Computed values

amorphous In-Ga mixed oxide with a molar In-to-Ga ratio of 3:1, O atom (bonded to 2 In and 1 Ga; to 1 In and 2 Ga without the defect; 2.43 Å from the defect) at interstitial H (charge -1; as a hydroxyl; nearest metals Ga at 2.3 Å, In at 2.6 Å, In at 2.8 Å, Ga at 3.0 Å and In at 3.3 Å) by LAK on r²SCAN geometries (remark: such values missed their lab check; a learned potential made the glass; the structure isn't a minimum in HSE06; it may ionize in a larger cell; metals trap two of the electrons, and in HSE06 such forms are almost never as stable as charge +1; includes a lasting rearrangement of the glass; the sign means little, as η is near 1) => ¹⁷O NMR quadrupolar coupling parameter C_Q 5.09 MHz
amorphous In-Zn mixed oxide with a molar In-to-Zn ratio of 5:1, O atom (bonded to 4 In at 2.14 to 2.21 Å), quenched structure 5, no defects by r²SCAN (remark: such values missed their lab check; a learned potential made the glass) => ¹⁷O NMR quadrupolar coupling parameter C_Q 2.67 MHz, asymmetry ηQ of the quadrupole coupling tensor 0.81
amorphous In-Ga mixed oxide with a molar In-to-Ga ratio of 1:2, O atom (bonded to 3 In and 1 Ga at 1.93 to 2.35 Å), quenched structure 3, no defects by r²SCAN (remark: such values missed their lab check; a learned potential made the glass; the sign means little, as η is near 1) => ¹⁷O NMR quadrupolar coupling parameter C_Q 1.30 MHz, asymmetry ηQ of the quadrupole coupling tensor 0.94
amorphous 1:2:1 indium-gallium-zinc oxide, O atom (bonded to 1 In, 1 Ga and 1 Zn; 3.07 Å from the defect) at an O vacancy (charge 0; the missing O was bonded to 2 Ga and 1 Zn; nearest metals Zn at 1.6 Å, Ga at 1.7 Å, Ga at 2.3 Å, Ga at 2.8 Å and Zn at 3.7 Å) by r²SCAN (remark: such values missed their lab check; a learned potential made the glass) => ¹⁷O NMR quadrupolar coupling parameter C_Q 3.81 MHz, asymmetry ηQ of the quadrupole coupling tensor 0.44
amorphous Ga-Zn oxide (Ga:Zn = 1:1), O atom (bonded to 3 Ga; 3.49 Å from the defect) at an O vacancy holding one H (charge -1; as H on metal; the missing O was bonded to 2 Ga and 1 Zn; nearest metals Ga at 1.2 Å, Ga at 1.8 Å, Zn at 2.1 Å, Ga at 3.4 Å and Ga at 3.7 Å) by r²SCAN (remark: such values missed their lab check; a learned potential made the glass; metals trap two of the electrons) => ¹⁷O NMR quadrupolar coupling parameter C_Q 4.21 MHz, asymmetry ηQ of the quadrupole coupling tensor 0.89
amorphous In-Zn mixed oxide with a molar In-to-Zn ratio of 1:2, O atom (bonded to 1 In and 3 Zn; 2.97 Å from the defect) at an O vacancy holding one H (charge +1; as H on metal; the missing O was bonded to 2 In and 2 Zn; nearest metals Zn at 1.9 Å, In at 2.3 Å, Zn at 2.6 Å, In at 2.7 Å and Zn at 3.1 Å) by r²SCAN (remark: such values missed their lab check; a learned potential made the glass; the sign means little, as η is near 1) => ¹⁷O NMR quadrupolar coupling parameter C_Q 2.09 MHz, asymmetry ηQ of the quadrupole coupling tensor 0.95
amorphous In-Ga oxide (In:Ga = 2:1), O atom (bonded to 2 In and 2 Ga; 2.66 Å from the defect) at an O vacancy holding one H (charge +1; as H on metal; the missing O was bonded to 2 In and 1 Ga; nearest metals Ga at 1.9 Å, In at 2.3 Å, In at 2.6 Å, In at 3.2 Å and In at 3.4 Å) by HSE06 on r²SCAN geometries (remark: such values missed their lab check; a learned potential made the glass; the sign means little, as η is near 1) => ¹⁷O NMR quadrupolar coupling parameter C_Q 2.39 MHz
amorphous 2:3:1 indium-gallium-zinc oxide, O atom (bonded to 2 In and 2 Zn; 2.59 Å from the defect) at an O vacancy with one H 2.9 Å away (charge -1; as H on metal; the missing O was bonded to 1 In and 2 Ga; the metals nearest to the vacant site are Ga at 1.4 Å, Ga at 1.6 Å, In at 2.2 Å, Ga at 2.8 Å and Ga at 3.5 Å) by LAK on r²SCAN geometries (remark: such values missed their lab check; a learned potential made the glass; metals trap two of the electrons, and in HSE06 such forms are almost never as stable as charge +1) => ¹⁷O NMR quadrupolar coupling parameter C_Q 1.19 MHz